{"compound": "neutral Li atom interacting with a neutral Xe atom in vacuum", "system": "lowest electronic state found, unrestricted calculation", "method": "scalar-relativistic r²SCAN", "excess of α over β electrons at an interatomic distance of 1.4 Å": 1, "excess of α over β electrons at an interatomic distance of 1.5 Å": 1, "excess of α over β electrons at an interatomic distance of 1.6 Å": 1, "excess of α over β electrons at an interatomic distance of 1.8 Å": 1, "excess of α over β electrons at an interatomic distance of 2 Å": 1, "excess of α over β electrons at an interatomic distance of 2.2 Å": 1}
{"compound": "YIrSi₃", "space_group": "No. 107", "system": "geometry optimized at the r²SCAN level", "method": "r²SCAN + Boltzmann transport with a constant mean free path", "remark": "this method missed its lab check; the bands' parts of the mean Hall coefficient nearly cancel, so unequal scattering could change even its sign", "apparent carrier concentration from the magnitude of the mean Hall coefficient at 295 K [×10²² cm⁻³]": 5.21, "Hall mobility per nm of mean free path at 295 K [cm²/(V s)]": 0.596}
{"compound": "α-quartz silicon(IV) oxide", "space_group": "No. 154", "system": "complex of a substitutional N impurity at the O site and a substitutional C impurity at the O site, charge 0, spin 1/2, about C1 symmetry, nucleus: Si with 4 O at 1.61 Å, 4.4 Å from the atom with the most spin", "method": "PBEsol on HSE06 geometries", "remark": "the isotropic part lacks core polarization", "²⁹Si Fermi contact term [MHz]": -9.54, "²⁹Si anisotropic HFCC A_aniso (A∥ = A_iso + 2A_aniso) [MHz]": -0.69}
{"compound": "ZrO₂ in the polar orthorhombic Pca2_1 structure with Y replacing 6.25% and Ge replacing 3.12% of the cations, charge-balanced by vacancies on 1.56% of the O sites", "system": "zero external stress, one Zr₂₉Y₂GeO₆₃ SQS supercell, one domain, index 1 for the long axis and 3 for the polar axis, pointing along P relative to fluorite", "method": "PBEsol", "remark": "not checked against measurements; functionals disagree widely", "piezoelectric tensor element e33 [C/m2]": -1.20}
{"compound": "the aqueous conversion of [YF2(OH)(H2O)4] (capped octahedral, singlet) to [YF2(OH)(H2O)2] (trigonal bipyramidal, singlet)", "system": "balanced by liquid water", "method": "PBE0-D3(BJ)/SMD//B3LYP-D4 with no outer waters", "remark": "not checked against measurements", "standard Gibbs energy change (ΔG°, 25 °C) [kJ/mol]": -2.0}
{"compound": "In-Ga-Zn oxide (amorphous, 4:1:1 metal atomic ratio)", "system": "In atom (bonded to 5 O at 2.06 to 2.19 Å) (the higher in coupling of 2 such), no defects, quench #1", "method": "HSE06 on r²SCAN geometries", "remark": "such values missed their lab check, which had only other elements; a learned potential made the glass", "¹¹⁵In NMR quadrupolar coupling parameter C_Q [MHz]": 241}
{"compound": "In-Ga-Zn oxide (amorphous, 1:1:4 metal atomic ratio)", "system": "O atom (bonded to 1 In and 3 Zn at 2.02 to 2.11 Å), no defects, quench #1", "method": "LAK on r²SCAN geometries", "remark": "such values missed their lab check; a learned potential made the glass", "¹⁷O NMR quadrupolar coupling parameter C_Q [MHz]": -3.25}
{"compound": "thermal ALD of Rh on Rh(111) using Rh(Me-amd)(CO)₂ and (CH₃)₂NNH₂", "system": "doses: 10 Pa for 2 s then 100 Pa for 10 s, with 5 s purges, Me-amd: N,N'-dimethylacetamidinate", "method": "a mean-field microkinetic model on rev-vdW-DF2 (worse than guessing on published processes)", "remark": "this model missed its lab check; the model has no sink for the precursor's carbon, so any that stays limits growth; no growth of Rh, with solid C favoured; that may be false, as this functional puts deposition too far uphill", "net per-cycle Rh growth at 100 °C [atoms/nm²]": 0.00}
{"compound": "tetragonal yttrium dicarbide", "space_group": "No. 139", "system": "(001) surface orientation, [100] transport direction, no grain boundaries, purely diffuse surface scattering", "method": "r²SCAN + a Boltzmann size-effect model", "remark": "not checked against measurements; its bulk resistivity comes from a calculation that missed its lab check", "square-wire resistivity at 295 K and 5 nm linewidth [μΩ-cm]": 48.9, "square-wire resistivity at 295 K and 10 nm linewidth [μΩ-cm]": 32.5, "square-wire resistivity at 295 K and 20 nm linewidth [μΩ-cm]": 24.5}
{"compound": "elemental tantalum", "space_group": "No. 229", "system": "beryllium on the tantalum sublattice at the γ_us configuration for (110) slip by 1/2[1-11]", "method": "PBEsol on r²SCAN geometries", "remark": "not checked against measurements", "E_seg at the site nearest the fault plane, negative for binding [eV]": -0.223}
{"compound": "gas-phase reaction B(NEt2)3 → B(NHEt)(NEt2)2 + C2H4", "method": "transition-state theory on PBE0-D3(BJ)", "remark": "not checked against measurements", "log10 of the high-pressure-limit unimolecular rate constant k∞ in s⁻¹ at 200 °C": -18.8, "log10 of the high-pressure-limit unimolecular rate constant k∞ in s⁻¹ at 300 °C": -13.0, "log10 of the high-pressure-limit unimolecular rate constant k∞ in s⁻¹ at 400 °C": -9.0}
{"compound": "Ru(0001)-(2×2) with 0.25 ML of O in hcp sites", "system": "F atom (bonded to 3 Ru of the surface) of reacted NF3 (split into FN (on Ru) and 2 × F (on Ru)), areal coverage of 0.99 per square nanometer", "method": "r²SCAN ΔSCF on r²SCAN+rVV10 geometries", "remark": "its lab check passed, but had no case like this; other products may be lower", "F 1s core-level binding energy relative to E_F (calibrated against one experimental peak) [eV]": 683.00}